First-principles data

Ba3ThRu2O9 in C2/c
functional: r2SCAN
largest atomic moment: 0.76 μB
magnetisation: 0.00 T
lead of parallel spins over the best other order: -4 meV per magnetic atom

orthorhombic MnYO<sub>3</sub>
functional: HSE06
calculated band gap: 2.72 eV
experimental value: MnYO3 (hexagonal, P63cm): optical gap 1.28 eV (single crystal, 298 K, absorption edge)

Cr<sub>2</sub>FeMg<sub>28</sub>CaO<sub>32</sub> in Fmmm
functional: HSE06
volume: 9.6 Å³/atom

Sc2GeTe4 in C2/m
functional: r2SCAN
bulk modulus: 41 GPa